Simulation summary

Calculations on a surface Zn atom (bonded to 4 O; 1.3 Å below the adsorbate-free surface's top heavy atom; one of 2 alike) beside intact adsorbed SiH2Cl2 on hydroxyl-terminated wurtzite ZnO(0001) with bridging OH at a surface density of 5.6 nm⁻² (surface coverage 0.92 nm⁻²) with HSE06 ΔSCF on r²SCAN+rVV10 geometries (remark: its lab check passed, but had no case like this; the slab has an unscreened polarization field; the slab's own field lowers the top's lines by roughly 0.2 eV against the substrate's; its calibration, in a metal, may not carry over; at best metastable, as a reacted form is lower; a bond of the surface opens) yield an EB(Zn 2p3/2) (adsorbate-free surface E_vac = 0, calibrated to one experimental line) of 1024.49 eV.